First-principles data

* AgRuF6 in F-43m: r2SCAN shifted to the HSE06 gap refractive index n (λ → ∞) 1.74, ε_inf 3.02, optical constant n at 589 nm 1.80, V-number 13, direct optical absorption onset E_onset at 1 μm⁻¹ 3.17 eV, computed absorption onset relative to the band gap 0.12 eV
* Ba(BF4)F in Pmn21: r2SCAN shifted to the HSE06 gap refractive index n (λ → ∞) 1.46, ε_inf 2.13, optical constant n at 589 nm 1.46, long-wavelength refractive-index anisotropy 0.012, optical anisotropy Δn (589 nm) 0.012, V-number 110
* LiTl2AgSe4 in I-4: r2SCAN+rVV10 shifted to the HSE06 gap refractive index n (λ → ∞) 3.02, ε_inf 9.13, optical constant n at 589 nm 3.66, long-wavelength refractive-index anisotropy 0.042, optical anisotropy Δn (589 nm) 0.153, direct optical absorption onset E_onset at 1 μm⁻¹ 0.88 eV
* CsLa2CuSeS3 in Cmcm: r2SCAN+rVV10 shifted to the HSE06 gap refractive index n (λ → ∞) 2.39, ε_inf 5.69, optical constant n at 589 nm 2.56, long-wavelength refractive-index anisotropy 0.141, optical anisotropy Δn (589 nm) 0.237, direct optical absorption onset E_onset at 1 μm⁻¹ 3.14 eV
* Cr(OH)F in P212121: r2SCAN+U shifted to the HSE06 gap refractive index n (λ → ∞) 1.70, ε_inf 2.91, optical constant n at 589 nm 1.73, long-wavelength refractive-index anisotropy 0.018, optical anisotropy Δn (589 nm) 0.021, V-number 30
* Li2Ag2ZnF6 in C2/m: r2SCAN shifted to the HSE06 gap refractive index n (λ → ∞) 1.60, ε_inf 2.56, optical constant n at 589 nm 1.62, long-wavelength refractive-index anisotropy 0.005, optical anisotropy Δn (589 nm) 0.005, V-number 47
* K4InBr4Cl in I4/m: r2SCAN+rVV10 shifted to the HSE06 gap refractive index n (λ → ∞) 1.76, ε_inf 3.09, optical constant n at 589 nm 1.81, long-wavelength refractive-index anisotropy 0.004, optical anisotropy Δn (589 nm) 0.006, V-number 18
* Fr2PuBr6 in P-3m1: r2SCAN+rVV10 shifted to the HSE06 gap refractive index n (λ → ∞) 1.91, ε_inf 3.65, optical constant n at 589 nm 2.04, long-wavelength refractive-index anisotropy 0.010, optical anisotropy Δn (589 nm) 0.093, direct optical absorption onset E_onset at 1 μm⁻¹ 2.19 eV
* CaV3(P2O7)2 in P21/c: r2SCAN+U shifted to the HSE06 gap refractive index n (λ → ∞) 1.71, ε_inf 2.93, optical constant n at 589 nm 1.73, long-wavelength refractive-index anisotropy 0.008, optical anisotropy Δn (589 nm) 0.009, V-number 58
* K2BiWO4(PO4) in Ibca: r2SCAN shifted to the HSE06 gap refractive index n (λ → ∞) 1.78, ε_inf 3.19, optical constant n at 589 nm 1.82, long-wavelength refractive-index anisotropy 0.033, optical anisotropy Δn (589 nm) 0.034, V-number 36
* NaSbTeSe in R3m: r2SCAN+rVV10 shifted to the HSE06 gap refractive index n (λ → ∞) 3.66, ε_inf 13.4, optical constant n at 589 nm 4.73, long-wavelength refractive-index anisotropy 0.494, optical anisotropy Δn (589 nm) 1.360, direct optical absorption onset E_onset at 1 μm⁻¹ 1.68 eV
* Ba3Al2Te6 in C2/c: r2SCAN+rVV10 shifted to the HSE06 gap refractive index n (λ → ∞) 2.51, ε_inf 6.32, optical constant n at 589 nm 2.73, long-wavelength refractive-index anisotropy 0.068, optical anisotropy Δn (589 nm) 0.083, direct optical absorption onset E_onset at 1 μm⁻¹ 2.90 eV
* iron(II) ultraphosphate (FeP4O11) in P21/c: r2SCAN+U shifted to the HSE06 gap refractive index n (λ → ∞) 1.58, ε_inf 2.50, optical constant n at 589 nm 1.59, long-wavelength refractive-index anisotropy 0.026, optical anisotropy Δn (589 nm) 0.027, V-number 67
* C10H12N2O4Zn in P2/c: r2SCAN+rVV10 shifted to the HSE06 gap refractive index n (λ → ∞) 1.74, ε_inf 3.03, optical constant n at 589 nm 1.78, long-wavelength refractive-index anisotropy 0.281, optical anisotropy Δn (589 nm) 0.316, V-number 27
* BeAl2Se4 in I-4: r2SCAN shifted to the HSE06 gap refractive index n (λ → ∞) 2.36, ε_inf 5.59, optical constant n at 589 nm 2.47, long-wavelength refractive-index anisotropy 0.002, optical anisotropy Δn (589 nm) 0.000, V-number 18
* Rb2PtSeS in Imm2: r2SCAN+rVV10 shifted to the HSE06 gap refractive index n (λ → ∞) 2.30, ε_inf 5.29, optical constant n at 589 nm 2.46, long-wavelength refractive-index anisotropy 0.590, optical anisotropy Δn (589 nm) 0.762, direct optical absorption onset E_onset at 1 μm⁻¹ 2.92 eV
* BaCuScS3 in Cmcm: r2SCAN shifted to the HSE06 gap refractive index n (λ → ∞) 2.54, ε_inf 6.47, optical constant n at 589 nm 2.77, long-wavelength refractive-index anisotropy 0.140, optical anisotropy Δn (589 nm) 0.192, direct optical absorption onset E_onset at 1 μm⁻¹ 2.46 eV
* Si3PH9 in P21/c: r2SCAN+rVV10 shifted to the HSE06 gap refractive index n (λ → ∞) 1.81, ε_inf 3.29, optical constant n at 589 nm 1.86, long-wavelength refractive-index anisotropy 0.054, optical anisotropy Δn (589 nm) 0.060, V-number 26
* K2Cd2TeO6 in C2/m: r2SCAN shifted to the HSE06 gap refractive index n (λ → ∞) 1.79, ε_inf 3.21, optical constant n at 589 nm 1.82, long-wavelength refractive-index anisotropy 0.072, optical anisotropy Δn (589 nm) 0.080, V-number 34
* NaHgAlCl6 in C2: r2SCAN+rVV10 shifted to the HSE06 gap refractive index n (λ → ∞) 1.66, ε_inf 2.77, optical constant n at 589 nm 1.69, long-wavelength refractive-index anisotropy 0.153, optical anisotropy Δn (589 nm) 0.168, V-number 40
* CaAgTi(PO4)3 in R3c: r2SCAN shifted to the HSE06 gap refractive index n (λ → ∞) 2.30, ε_inf 5.31, optical constant n at 589 nm 5.26, long-wavelength refractive-index anisotropy 0.011, optical anisotropy Δn (589 nm) 0.196, direct optical absorption onset E_onset at 1 μm⁻¹ 2.14 eV
* Li2CuBr4 in C2/m: r2SCAN shifted to the HSE06 gap refractive index n (λ → ∞) 1.99, ε_inf 3.96, optical constant n at 589 nm 2.21, long-wavelength refractive-index anisotropy 0.267, optical anisotropy Δn (589 nm) 0.476, direct optical absorption onset E_onset at 1 μm⁻¹ 2.36 eV
* C6H10N3O11P2Tb in C2/c: r2SCAN+rVV10 shifted to the HSE06 gap refractive index n (λ → ∞) 1.64, ε_inf 2.69, optical constant n at 589 nm 1.66, long-wavelength refractive-index anisotropy 0.107, optical anisotropy Δn (589 nm) 0.116, V-number 48
* KTl2PaS4 in P2/m: r2SCAN+rVV10 shifted to the HSE06 gap refractive index n (λ → ∞) 2.53, ε_inf 6.40, optical constant n at 589 nm 2.78, long-wavelength refractive-index anisotropy 0.298, optical anisotropy Δn (589 nm) 0.448, direct optical absorption onset E_onset at 1 μm⁻¹ 2.45 eV
* C2H8AgClN2O4 in P21/c: r2SCAN+rVV10 shifted to the HSE06 gap refractive index n (λ → ∞) 1.69, ε_inf 2.84, optical constant n at 589 nm 1.71, long-wavelength refractive-index anisotropy 0.009, optical anisotropy Δn (589 nm) 0.011, V-number 52
* PdPtS2 in Pmmm: r2SCAN shifted to the HSE06 gap refractive index n (λ → ∞) 3.42, ε_inf 11.7, optical constant n at 589 nm 4.02, long-wavelength refractive-index anisotropy 0.810, optical anisotropy Δn (589 nm) 1.335, direct optical absorption onset E_onset at 1 μm⁻¹ 1.29 eV
* Tl2ScIO8 in Cmmm: r2SCAN shifted to the HSE06 gap refractive index n (λ → ∞) 2.14, ε_inf 4.60, optical constant n at 589 nm 2.28, long-wavelength refractive-index anisotropy 0.153, optical anisotropy Δn (589 nm) 0.197, direct optical absorption onset E_onset at 1 μm⁻¹ 2.30 eV
* C12H12BN8O4PbRe in P-1: r2SCAN+rVV10 shifted to the HSE06 gap refractive index n (λ → ∞) 1.82, ε_inf 3.31, optical constant n at 589 nm 1.86, long-wavelength refractive-index anisotropy 0.083, optical anisotropy Δn (589 nm) 0.088, V-number 29
* Ga2CrS4 in P-1: r2SCAN+rVV10 shifted to the HSE06 gap refractive index n (λ → ∞) 2.96, ε_inf 8.76, optical constant n at 589 nm 2.35, long-wavelength refractive-index anisotropy 0.844, optical anisotropy Δn (589 nm) 0.289, direct optical absorption onset E_onset at 1 μm⁻¹ 0.90 eV
* Sr2Fe3Sb(PO4)6 in R3: r2SCAN+U shifted to the HSE06 gap refractive index n (λ → ∞) 1.73, ε_inf 2.99, optical constant n at 589 nm 1.76, long-wavelength refractive-index anisotropy 0.030, optical anisotropy Δn (589 nm) 0.031, V-number 30
* BiNpO4(OH)2 in P-1: r2SCAN shifted to the HSE06 gap with spin–orbit coupling refractive index n (λ → ∞) 2.26, ε_inf 5.12, optical constant n at 589 nm 2.47, long-wavelength refractive-index anisotropy 0.377, optical anisotropy Δn (589 nm) 0.547, direct optical absorption onset E_onset at 1 μm⁻¹ 2.36 eV
* CaInP in Pnma: r2SCAN+rVV10 shifted to the HSE06 gap refractive index n (λ → ∞) 3.95, ε_inf 15.6, optical constant n at 589 nm 4.59, long-wavelength refractive-index anisotropy 0.982, optical anisotropy Δn (589 nm) 0.940, direct optical absorption onset E_onset at 1 μm⁻¹ 0.53 eV